DFT results

Q: What does r2SCAN+rVV10 give for La3Pd4In7 (C2/m)?
A: The ρ is 8.53 g/cm3, the energy relative to competing phases is 8 meV per atom, the E_coh is 4.26 eV per atom and the density of states at the Fermi energy is 0.51 per eV per atom.

Task: estimate the DFT (r2SCAN) result for Ti9O2N4 (P-3c1).
Answer: ρ 5.17 g/cm3, energy relative to competing phases 42 meV per atom, E_coh 6.31 eV per atom and density of states at the Fermi energy 0.42 per eV per atom

Task: estimate the DFT (r2SCAN) result for Fe4CoGe2 (R-3m).
Answer: ρ 8.36 g/cm3, energy relative to competing phases 100 meV per atom, E_coh 4.46 eV per atom and density of states at the Fermi energy 0.53 per eV per atom

Task: estimate the DFT (r2SCAN) result for Sr23RhHf4O32 (Amm2).
Answer: ρ 5.39 g/cm3, energy relative to competing phases 70 meV per atom and E_coh 5.78 eV per atom

Task: estimate the r2SCAN+rVV10 result for SiTe (P-3m1).
Answer: ρ 4.73 g/cm3, energy relative to competing phases 453 meV per atom, E_coh 3.29 eV per atom and density of states at the Fermi energy 0.56 per eV per atom

Task: estimate the DFT (r2SCAN) result for RhAsSe (P213).
Answer: ρ 8.02 g/cm3, energy relative to competing phases 10 meV per atom and E_coh 4.27 eV per atom
In experiments on RhAsSe (pyrite type, Pa-3), the density is 8.16 g/cm³ (298 K, X-ray density).

Q: What does DFT (r2SCAN) give for LiIr4Al3 (Im-3m)?
A: The ρ is 13.65 g/cm3, the energy relative to competing phases is 32 meV per atom, the E_coh is 5.97 eV per atom and the density of states at the Fermi energy is 0.27 per eV per atom.

Task: estimate the DFT (r2SCAN) result for ZrMnFe (Cmcm).
Answer: ρ 7.31 g/cm3, energy relative to competing phases 63 meV per atom, E_coh 4.65 eV per atom and density of states at the Fermi energy 0.95 per eV per atom

Task: estimate the r2SCAN+rVV10 result for BeTe (P4/nmm).
Answer: ρ 4.76 g/cm3, energy relative to competing phases 137 meV per atom and E_coh 3.52 eV per atom
In experiments on BeTe (F-43m), the cohesive energy is 661 kJ/mol (heats of formation). In experiments on BeTe (zincblende, F-43m), the density is 5.1 g/cm³.

Q: What does r2SCAN+rVV10 give for NaAcS2 (I41/amd)?
A: The ρ is 4.79 g/cm3, the energy relative to competing phases is -12 meV per atom and the E_coh is 4.89 eV per atom.

Task: estimate the r2SCAN+rVV10 result for PtTl (P63/mmc).
Answer: ρ 15.53 g/cm3, energy relative to competing phases -29 meV per atom, E_coh 4.41 eV per atom and density of states at the Fermi energy 0.31 per eV per atom

Task: estimate the DFT (r2SCAN) result for hcp Y.
Answer: ρ 4.38 g/cm3, energy relative to competing phases 0 meV per atom, E_coh 4.12 eV per atom and density of states at the Fermi energy 0.86 per eV per atom
Experimentally, it has a density of 4.469 g/cm³ (hcp, 300 K) and a cohesive energy of 424 kJ/mol (hexagonal, 298 K, heat of sublimation).

Task: estimate the r2SCAN+rVV10 result for Lu2CdSe4 (Fd-3m).
Answer: ρ 6.80 g/cm3, energy relative to competing phases -5 meV per atom and E_coh 4.75 eV per atom
Measurements on Lu2CdSe4 (Fd-3m) find a density of 6.76 g/cm³ (spinel, X-ray density).

Q: What does DFT (r2SCAN) give for BaLaCuTe3 (Pnma)?
A: The ρ is 5.88 g/cm3, the energy relative to competing phases is -17 meV per atom and the E_coh is 4.32 eV per atom.

Q: What does DFT (r2SCAN) give for Heusler Rh2CuSn?
A: The ρ is 11.05 g/cm3, the energy relative to competing phases is -87 meV per atom, the E_coh is 4.85 eV per atom and the density of states at the Fermi energy is 0.39 per eV per atom.

Task: estimate the DFT (r2SCAN) result for LiY3Ga2 (P4/mmm).
Answer: ρ 4.82 g/cm3, energy relative to competing phases 122 meV per atom, E_coh 3.69 eV per atom and density of states at the Fermi energy 0.49 per eV per atom

Task: estimate the DFT (r2SCAN) result for TiPdCu2 (Pmmn).
Answer: ρ 8.72 g/cm3, energy relative to competing phases 33 meV per atom, E_coh 4.45 eV per atom and density of states at the Fermi energy 0.59 per eV per atom

Task: estimate the r2SCAN+rVV10 result for Li2PdF6 (P42/mnm).
Answer: ρ 4.14 g/cm3, energy relative to competing phases -128 meV per atom and E_coh 3.77 eV per atom
Measurements on Li2PdF6 (P42/mnm) find a density of 4.02 g/cm³ (Na2SnF6 type, X-ray).

Q: What does DFT (r2SCAN) give for Ga3Ti9N6H (P-31m) (non-spin-polarized)?
A: The ρ is 5.64 g/cm3, the E_coh is 5.73 eV per atom and the density of states at the Fermi energy is 0.43 per eV per atom.

Q: What does r2SCAN+rVV10 give for Zr5O2 (C2/c)?
A: The ρ is 6.83 g/cm3, the energy relative to competing phases is 6 meV per atom, the E_coh is 6.84 eV per atom and the density of states at the Fermi energy is 0.34 per eV per atom.

Q: What does DFT (r2SCAN) give for Hf3Ga3C5 (P63/mmc)?
A: The ρ is 9.91 g/cm3, the energy relative to competing phases is 217 meV per atom, the E_coh is 6.35 eV per atom and the density of states at the Fermi energy is 0.08 per eV per atom.

Q: What does DFT (r2SCAN) give for tetragonal YC2?
A: The ρ is 4.49 g/cm3, the energy relative to competing phases is 53 meV per atom, the E_coh is 6.81 eV per atom and the density of states at the Fermi energy is 0.25 per eV per atom.
Experiment gives it a density of 4.528 g/cm³ (CaC2 type) and a cohesive energy of 6.81 eV per atom (tetragonal, atomization energy from thermochemical data at 298 K).

Q: What does r2SCAN+rVV10 give for Ag8Hg16In7IrSe32 (P1)?
A: The ρ is 7.08 g/cm3, the energy relative to competing phases is 68 meV per atom, the E_coh is 2.64 eV per atom and the density of states at the Fermi energy is 0.02 per eV per atom.

Q: What does DFT (r2SCAN) give for Pd2Ga (Pnma)?
A: The ρ is 10.71 g/cm3, the energy relative to competing phases is -35 meV per atom, the E_coh is 4.32 eV per atom and the density of states at the Fermi energy is 0.40 per eV per atom.